Relaxed structures from a DFT study of Re on Si's site at the 90° Shockley partial in Si (Fd-3m)

They can include metastable forms and reference structures, such as a clean host or a free molecule. Learned potentials proposed many of the starting structures, and made any amorphous part.

The defect in the dipole's cell (ReSi575, net moment 1 μB), relaxed in r2SCAN:
576
Lattice="18.8433 -18.9121 -0.0004 21.0148 18.9121 -0.0003 0 0 15.3992" pbc="T T T"
Si 16.439 -13.002 0.035
Si 23.079 -12.992 0.043
Si 18.657 -12.211 0.033
Si 25.252 -12.16 0.038
Si 11.928 -9.854 0.024
Si 7.476 -6.651 0.048
Si 9.707 -5.784 0.044
Si 30.724 3.352 0.026
Si 30.716 5.778 0.025
Si 32.941 6.655 0.035
Si 26.255 9.065 0.003
Si 28.495 9.862 0.029
Si 15.168 12.17 0.021
Si 21.754 12.212 0.033
Si 17.338 13.005 0.029
Si 23.969 13 0.044
Si 20.999 -16.152 0.092
Si 16.524 -15.364 0.069
Si 9.697 -3.368 0.066
Si 31.78 -2.869 0.107
Si 5.065 -2.746 0.102
Si 37.851 -0.4 0.125
Si 35.539 0.368 0.129
Si 35.32 2.738 0.065
Si 8.645 2.899 0.128
Si 4.333 3.568 0.097
Si 17.236 15.358 0.077
Si 23.868 15.36 0.083
Si 19.409 16.165 0.08
Si 2.472 0.403 0.178
Si 4.731 -0.391 0.253
Si 31.253 -0.591 0.368
Si 9.088 0.62 0.532
Si 11.361 0.629 1.424
Si 29.066 -0.632 1.511
Si 15.752 -0.395 1.698
Si 26.429 -3.597 1.832
Si 13.153 -3.472 1.824
Si 19.903 -3.543 1.838
Si 28.639 -2.911 1.815
Si 15.455 -2.741 1.823
Si 22.138 -2.736 1.837
Si 22.399 -0.385 1.792
Si 18.018 0.393 1.767
Si 24.647 0.416 1.767
Si 18.29 2.742 1.822
Si 24.965 2.761 1.845
Si 11.775 2.911 1.785
Si 20.526 3.549 1.839
Si 13.991 3.597 1.805
Si 14.052 5.936 1.845
Si 15.292 -9.841 1.924
Si 21.943 -9.848 1.919
Si 28.521 -9.799 1.872
Si 17.524 -9.057 1.915
Si 24.139 -9.043 1.912
Si 30.741 -6.791 1.871
Si 17.561 -6.693 1.877
Si 24.162 -6.7 1.877
Si 13.088 -5.854 1.877
Si 19.794 -5.902 1.873
Si 26.367 -5.933 1.858
Si 27.26 3.508 1.865
Si 20.633 5.908 1.872
Si 27.333 5.881 1.897
Si 29.599 6.624 1.945
Si 16.26 6.701 1.865
Si 22.866 6.701 1.885
Si 9.684 6.797 1.863
Si 16.282 9.045 1.9
Si 22.899 9.065 1.919
Si 11.905 9.806 1.871
Si 18.478 9.853 1.912
Si 25.13 9.851 1.933
Si 18.44 12.208 1.948
Si 17.674 -16.146 1.999
Si 19.875 -15.354 2.005
Si 13.085 -13.021 1.965
Si 19.776 -12.998 1.963
Si 15.312 -12.212 1.956
Si 21.975 -12.203 1.961
Si 10.816 -9.026 1.951
Si 10.829 -6.62 1.956
Si 32.917 -5.979 1.951
Si 6.319 -5.883 1.978
Si 32.859 -3.646 2.015
Si 6.244 -3.511 2.015
Si 34.986 -2.756 2.012
Si 8.465 -2.646 2.027
Si 38.96 0.402 2.047
Si 31.946 2.662 1.995
Si 5.433 2.77 2.033
Si 34.169 3.519 1.989
Si 7.563 3.66 2.04
Si 7.505 5.992 1.969
Si 29.612 9.032 1.95
Si 25.106 12.222 1.965
Si 20.636 13.006 1.96
Si 20.529 15.363 1.999
Si 22.725 16.155 2.011
Si 1.372 -0.4 2.077
Si 34.581 -0.414 2.142
Si 5.799 0.423 2.203
Si 32.294 0.314 2.252
Si 8.081 -0.309 2.39
Si 12.378 -0.302 3.421
Si 28.063 0.312 3.502
Si 25.768 -0.395 3.641
Si 14.675 0.407 3.598
Si 25.431 -2.738 3.748
Si 12.028 -2.645 3.741
Si 19.09 -0.4 3.707
Si 21.345 0.41 3.727
Si 14.998 2.751 3.724
Si 17.223 3.537 3.749
Si 10.771 3.759 3.736
Si 18.638 -9.842 3.846
Si 25.224 -9.826 3.842
Si 27.421 -9.051 3.799
Si 14.17 -9.047 3.845
Si 20.853 -9.049 3.84
Si 14.201 -6.666 3.807
Si 20.888 -6.69 3.803
Si 27.427 -6.732 3.786
Si 29.645 -6.055 3.785
Si 16.456 -5.901 3.798
Si 23.102 -5.886 3.797
Si 29.655 -3.751 3.756
Si 16.557 -3.538 3.756
Si 23.209 -3.53 3.764
Si 18.82 -2.751 3.761
Si 28.401 2.662 3.763
Si 21.611 2.762 3.765
Si 23.87 3.553 3.777
Si 17.326 5.893 3.786
Si 23.972 5.915 3.809
Si 10.778 6.064 3.777
Si 12.998 6.741 3.776
Si 19.54 6.698 3.8
Si 26.225 6.685 3.827
Si 13.003 9.061 3.798
Si 19.572 9.057 3.834
Si 15.201 9.832 3.829
Si 21.786 9.852 3.847
Si 20.994 -16.152 3.939
Si 16.548 -15.348 3.923
Si 16.452 -12.988 3.887
Si 23.077 -12.993 3.892
Si 18.667 -12.202 3.884
Si 25.251 -12.16 3.888
Si 11.931 -9.847 3.875
Si 7.477 -6.654 3.897
Si 9.708 -5.786 3.893
Si 9.697 -3.369 3.915
Si 35.351 2.763 3.927
Si 30.73 3.388 3.896
Si 4.329 3.566 3.945
Si 30.719 5.801 3.885
Si 32.95 6.666 3.888
Si 26.256 9.064 3.856
Si 28.498 9.857 3.877
Si 15.173 12.166 3.867
Si 21.752 12.214 3.88
Si 17.345 13 3.879
Si 23.967 13.003 3.892
Si 17.247 15.353 3.924
Si 23.866 15.363 3.931
Si 19.42 16.164 3.932
Si 31.785 -2.891 3.954
Si 5.062 -2.744 3.95
Si 37.935 -0.392 4.001
Si 2.452 0.401 4.015
Si 35.681 0.408 4.033
Si 8.644 2.899 3.978
Si 4.718 -0.39 4.095
Si 31.333 -0.609 4.287
Si 9.087 0.62 4.382
Si 29.113 -0.609 5.347
Si 11.359 0.629 5.274
Si 15.752 -0.395 5.551
Si 22.449 -0.385 5.64
Si 18.017 0.394 5.624
Si 24.724 0.404 5.605
Si 11.774 2.911 5.636
Si 28.521 -9.796 5.721
Si 30.742 -6.782 5.72
Si 17.565 -6.689 5.728
Si 24.171 -6.69 5.726
Si 13.088 -5.853 5.728
Si 19.8 -5.898 5.725
Si 26.377 -5.919 5.706
Si 26.449 -3.58 5.676
Si 13.152 -3.472 5.675
Si 19.911 -3.539 5.689
Si 28.664 -2.889 5.657
Si 15.455 -2.74 5.674
Si 22.149 -2.732 5.686
Si 18.289 2.744 5.674
Si 24.985 2.752 5.691
Si 20.525 3.55 5.692
Si 27.284 3.479 5.7
Si 13.989 3.598 5.657
Si 14.051 5.938 5.698
Si 20.632 5.909 5.723
Si 27.344 5.863 5.743
Si 16.26 6.699 5.714
Si 22.865 6.702 5.737
Si 9.684 6.8 5.713
Si 16.284 9.042 5.748
Si 11.904 9.813 5.722
Si 13.094 -13.011 5.819
Si 19.783 -12.993 5.816
Si 15.32 -12.206 5.809
Si 21.981 -12.197 5.812
Si 15.297 -9.835 5.775
Si 21.948 -9.843 5.77
Si 17.529 -9.052 5.767
Si 10.817 -9.024 5.803
Si 24.145 -9.035 5.762
Si 10.829 -6.618 5.806
Si 32.926 -5.988 5.798
Si 6.317 -5.881 5.825
Si 31.966 2.67 5.848
Si 34.185 3.531 5.846
Si 7.504 5.993 5.819
Si 29.602 6.629 5.804
Si 29.612 9.035 5.805
Si 22.898 9.066 5.769
Si 18.479 9.852 5.763
Si 25.129 9.855 5.782
Si 18.444 12.206 5.799
Si 25.104 12.225 5.813
Si 20.64 13.005 5.811
Si 17.686 -16.14 5.858
Si 19.884 -15.349 5.859
Si 32.878 -3.659 5.859
Si 6.242 -3.509 5.863
Si 35.001 -2.759 5.857
Si 8.464 -2.645 5.875
Si 1.398 -0.397 5.943
Si 39.003 0.411 5.928
Si 5.43 2.77 5.882
Si 7.561 3.661 5.889
Si 20.533 15.361 5.852
Si 22.729 16.156 5.864
Si 34.652 -0.409 5.99
Si 5.789 0.422 6.048
Si 32.389 0.334 6.106
Si 8.075 -0.309 6.237
Si 12.375 -0.303 7.27
Si 28.15 0.313 7.389
Si 14.67 0.406 7.447
Si 25.828 -0.392 7.512
Si 27.427 -9.041 7.649
Si 27.437 -6.719 7.633
Si 29.654 -6.032 7.636
Si 16.458 -5.9 7.648
Si 23.111 -5.88 7.648
Si 29.682 -3.723 7.597
Si 16.56 -3.537 7.606
Si 23.221 -3.523 7.613
Si 18.825 -2.749 7.61
Si 25.446 -2.729 7.595
Si 12.027 -2.645 7.59
Si 19.108 -0.399 7.554
Si 21.374 0.406 7.57
Si 14.998 2.75 7.573
Si 28.422 2.668 7.621
Si 21.619 2.76 7.612
Si 17.221 3.539 7.6
Si 23.881 3.544 7.622
Si 10.77 3.76 7.586
Si 17.325 5.895 7.637
Si 10.778 6.066 7.627
Si 12.995 6.747 7.628
Si 19.539 6.699 7.65
Si 16.455 -12.988 7.74
Si 23.081 -12.989 7.744
Si 18.67 -12.2 7.736
Si 25.254 -12.154 7.739
Si 11.933 -9.846 7.727
Si 18.641 -9.84 7.697
Si 25.23 -9.819 7.692
Si 14.172 -9.046 7.696
Si 20.857 -9.045 7.691
Si 14.202 -6.665 7.658
Si 20.894 -6.686 7.654
Si 7.474 -6.648 7.745
Si 9.706 -5.783 7.743
Si 30.727 5.795 7.738
Si 23.975 5.91 7.656
Si 26.227 6.681 7.667
Si 32.953 6.667 7.741
Si 13 9.07 7.652
Si 19.572 9.057 7.684
Si 26.256 9.063 7.701
Si 15.203 9.826 7.678
Si 21.786 9.853 7.697
Si 28.494 9.866 7.725
Si 15.18 12.155 7.713
Si 21.753 12.214 7.732
Si 17.348 12.999 7.729
Si 23.968 13.004 7.744
Si 21 -16.149 7.794
Si 16.55 -15.348 7.778
Si 9.695 -3.367 7.765
Si 31.825 -2.886 7.797
Si 5.064 -2.745 7.802
Si 35.355 2.758 7.784
Si 8.643 2.9 7.827
Si 30.748 3.376 7.76
Si 4.334 3.57 7.798
Si 17.248 15.351 7.776
Si 23.867 15.363 7.784
Si 19.421 16.164 7.785
Si 37.939 -0.391 7.862
Si 2.467 0.405 7.88
Si 35.683 0.402 7.913
Si 4.728 -0.389 7.953
Si 31.482 -0.591 8.118
Si 9.083 0.621 8.23
Si 11.356 0.628 9.123
Si 29.262 -0.587 9.258
Si 15.751 -0.395 9.395
Si 26.463 -3.564 9.524
Si 13.152 -3.471 9.524
Si 19.915 -3.539 9.538
Si 28.685 -2.859 9.498
Si 15.454 -2.74 9.522
Si 22.155 -2.731 9.535
Si 22.465 -0.385 9.494
Si 18.016 0.395 9.463
Si 24.754 0.398 9.465
Si 18.29 2.744 9.521
Si 24.992 2.751 9.543
Si 11.773 2.91 9.484
Si 27.284 3.492 9.546
Si 13.989 3.596 9.505
Si 20.526 3.55 9.537
Si 14.052 5.935 9.545
Si 15.294 -9.841 9.625
Si 21.953 -9.838 9.62
Si 28.523 -9.791 9.572
Si 17.526 -9.055 9.616
Si 24.151 -9.027 9.612
Si 30.74 -6.763 9.577
Si 17.565 -6.691 9.578
Si 24.182 -6.681 9.577
Si 32.933 -6.006 9.644
Si 13.088 -5.852 9.577
Si 19.8 -5.898 9.573
Si 26.393 -5.905 9.556
Si 20.633 5.91 9.571
Si 27.342 5.873 9.588
Si 29.597 6.644 9.643
Si 16.259 6.701 9.566
Si 22.866 6.702 9.582
Si 9.685 6.804 9.564
Si 16.284 9.044 9.602
Si 29.61 9.045 9.648
Si 22.899 9.066 9.617
Si 11.901 9.826 9.578
Si 18.479 9.852 9.613
Si 25.13 9.852 9.629
Si 17.686 -16.143 9.712
Si 19.884 -15.349 9.712
Si 13.086 -13.028 9.67
Si 19.784 -12.992 9.667
Si 15.313 -12.215 9.659
Si 21.983 -12.194 9.663
Si 10.816 -9.021 9.652
Si 10.829 -6.616 9.656
Si 6.318 -5.882 9.677
Si 32.879 -3.687 9.703
Si 6.242 -3.509 9.715
Si 34.996 -2.759 9.708
Si 8.464 -2.645 9.726
Si 31.959 2.616 9.718
Si 5.434 2.772 9.733
Si 34.171 3.506 9.7
Si 7.563 3.664 9.74
Si 7.507 5.996 9.67
Si 18.443 12.205 9.651
Si 25.106 12.223 9.663
Si 20.639 13.004 9.662
Si 20.532 15.36 9.705
Si 22.728 16.156 9.717
Si 1.396 -0.397 9.8
Si 38.998 0.407 9.791
Si 34.613 -0.414 9.856
Si 5.797 0.424 9.903
Si 8.079 -0.308 10.089
Si 32.323 0.256 10.1
Si 12.376 -0.302 11.118
Si 28.147 0.347 11.25
Si 14.672 0.406 11.294
Si 12.027 -2.644 11.44
Si 19.094 -0.399 11.394
Si 25.838 -0.417 11.384
Si 21.352 0.409 11.403
Si 14.998 2.75 11.421
Si 17.222 3.538 11.448
Si 10.771 3.759 11.435
Si 18.637 -9.844 11.546
Si 25.24 -9.805 11.542
Si 14.169 -9.047 11.545
Si 20.854 -9.048 11.54
Si 27.441 -9.019 11.499
Si 14.201 -6.666 11.507
Si 20.892 -6.689 11.502
Si 27.46 -6.687 11.486
Si 29.679 -5.971 11.495
Si 16.456 -5.901 11.496
Si 23.109 -5.884 11.497
Si 29.699 -3.624 11.466
Si 16.558 -3.538 11.453
Si 23.22 -3.527 11.464
Si 18.821 -2.75 11.456
Si 25.453 -2.749 11.453
Re 30.619 -0.809 11.543
Si 28.416 2.696 11.471
Si 21.615 2.761 11.458
Si 23.876 3.551 11.465
Si 17.326 5.895 11.486
Si 23.973 5.914 11.503
Si 10.779 6.064 11.475
Si 12.998 6.741 11.474
Si 19.54 6.699 11.499
Si 26.226 6.683 11.516
Si 13.003 9.061 11.494
Si 19.572 9.058 11.535
Si 15.202 9.83 11.532
Si 21.787 9.852 11.546
Si 21.002 -16.148 11.644
Si 16.538 -15.359 11.629
Si 16.446 -12.998 11.59
Si 23.086 -12.983 11.593
Si 18.663 -12.206 11.586
Si 25.26 -12.144 11.588
Si 11.932 -9.846 11.575
Si 7.475 -6.651 11.597
Si 9.707 -5.784 11.593
Si 9.696 -3.368 11.615
Si 31.894 -2.8 11.64
Si 35.343 2.733 11.636
Si 30.727 3.418 11.585
Si 4.337 3.574 11.648
Si 30.715 5.82 11.573
Si 32.946 6.668 11.586
Si 26.256 9.064 11.551
Si 28.495 9.862 11.577
Si 15.175 12.162 11.574
Si 21.753 12.212 11.583
Si 17.346 12.998 11.58
Si 23.968 13.002 11.593
Si 17.241 15.347 11.625
Si 23.867 15.361 11.635
Si 19.416 16.16 11.637
Si 5.064 -2.745 11.653
Si 37.925 -0.399 11.723
Si 2.468 0.405 11.733
Si 8.645 2.899 11.677
Si 4.728 -0.39 11.804
Si 35.654 0.372 11.773
Si 9.088 0.62 12.081
Si 11.36 0.629 12.973
Si 15.75 -0.395 13.245
Si 28.984 -0.537 13.305
Si 22.424 -0.386 13.323
Si 18.014 0.394 13.312
Si 24.689 0.408 13.282
Si 11.775 2.911 13.334
Si 28.522 -9.795 13.419
Si 30.741 -6.781 13.416
Si 17.559 -6.698 13.426
Si 24.172 -6.69 13.427
Si 13.087 -5.853 13.427
Si 19.794 -5.904 13.421
Si 26.382 -5.921 13.413
Si 26.445 -3.584 13.392
Si 13.152 -3.472 13.373
Si 19.906 -3.543 13.385
Si 28.665 -2.865 13.408
Si 15.454 -2.74 13.371
Si 22.144 -2.735 13.381
Si 31.924 0.114 13.446
Si 18.289 2.744 13.37
Si 24.976 2.756 13.387
Si 27.271 3.499 13.398
Si 13.991 3.596 13.355
Si 20.525 3.55 13.385
Si 14.053 5.935 13.394
Si 20.633 5.909 13.42
Si 27.338 5.876 13.44
Si 16.26 6.701 13.416
Si 22.865 6.702 13.432
Si 9.685 6.801 13.411
Si 11.903 9.813 13.413
Si 13.061 -13.055 13.513
Si 19.781 -12.995 13.515
Si 15.293 -12.233 13.505
Si 21.98 -12.198 13.511
Si 15.284 -9.855 13.473
Si 21.948 -9.843 13.469
Si 17.518 -9.064 13.465
Si 10.815 -9.023 13.501
Si 24.146 -9.034 13.462
Si 10.829 -6.618 13.506
Si 32.917 -5.983 13.498
Si 6.318 -5.883 13.527
Si 31.886 2.558 13.497
Si 34.119 3.467 13.533
Si 7.506 5.995 13.518
Si 29.597 6.635 13.498
Si 16.283 9.044 13.454
Si 29.61 9.039 13.503
Si 22.899 9.066 13.467
Si 18.479 9.852 13.464
Si 25.13 9.852 13.48
Si 18.441 12.207 13.502
Si 25.106 12.222 13.513
Si 20.638 13.002 13.513
Si 17.683 -16.147 13.558
Si 19.881 -15.351 13.56
Si 32.866 -3.653 13.574
Si 6.244 -3.51 13.565
Si 34.988 -2.754 13.552
Si 8.466 -2.646 13.576
Si 34.394 -0.449 13.613
Si 38.995 0.404 13.637
Si 5.434 2.771 13.583
Si 7.564 3.662 13.589
Si 20.53 15.357 13.554
Si 22.726 16.153 13.566
Si 1.395 -0.4 13.65
Si 5.799 0.423 13.753
Si 8.082 -0.309 13.939
Si 12.378 -0.303 14.97
Si 14.674 0.406 15.146
Si 19.091 -0.4 15.245
Si 25.68 -0.396 15.222
Si 27.928 0.373 15.179
Si 27.422 -9.054 15.349
Si 27.428 -6.735 15.339
Si 29.646 -6.063 15.336
Si 16.454 -5.903 15.346
Si 23.098 -5.891 15.347
Si 29.667 -3.762 15.327
Si 16.557 -3.539 15.303
Si 23.199 -3.535 15.313
Si 18.82 -2.751 15.306
Si 25.419 -2.745 15.305
Si 12.028 -2.644 15.29
Si 21.347 0.409 15.256
Si 14.999 2.75 15.272
Si 28.375 2.699 15.336
Si 21.611 2.761 15.309
Si 17.223 3.537 15.299
Si 23.871 3.551 15.317
Si 10.772 3.76 15.285
Si 17.326 5.893 15.337
Si 10.779 6.065 15.324
Si 12.998 6.743 15.323
Si 19.541 6.698 15.35
Si 13.001 9.064 15.342
Si 18.633 -9.849 15.394
Si 25.225 -9.826 15.392
Si 14.167 -9.052 15.393
Si 20.849 -9.054 15.388
Si 14.199 -6.669 15.355
Si 20.883 -6.695 15.351
Si 23.972 5.915 15.354
Si 26.224 6.685 15.369
Si 19.573 9.056 15.384
Si 15.198 9.836 15.38
Si 21.787 9.851 15.397
